DFT results

| Compound | Space group | System | Method | Theoretical bandgap energy [eV] |
|---|---|---|---|---|
| orthorhombic Ti₂VGe₆(001) surface | C222, #21 | 20.0 Å thin film | HSE06 | 0.00 |
| orthorhombic VWB₂ | Amm2, #38 | - | SCAN | 0.00 |
| tetragonal Zr₂Si₂TeSe | P4mm, #99 | - | HSE06 | 0.00 |
| Ti2FeIr | Fm-3m | (110) surface, 6.4 Å film | PBEsol | 0.00 |
| orthorhombic Zr₂RuRh | Amm2, #38 | - | HSE06 | 0.00 |
| hexagonal PtAg₅ | P6̄2m, #189 | - | HSE12s | 0.00 |
| orthorhombic Zn₂NI | Pnma, #62 | - | r2SCAN+D3(BJ)-ATM | 2.36 |
| Sr2Pd2Zn3 | C2/m | (110) surface, 11.4 Å film | HSE06 | 0.00 |
| orthorhombic Sc₅As₃Se₃ | Pmm2, #25 | - | RS-DDH | 2.13 |
| monoclinic W₂S₂SeTe | Cm, #8 | - | HSE06+D3 | 1.36 |
| monoclinic Ge₃SSeTe(010) surface | Cm, #8 | 9.9 Å thin film | HSEsol | 0.91 |
| CaCu2Al2 | I4/mmm | (100) surface, 8.3 Å film | HSE06 | 0.00 |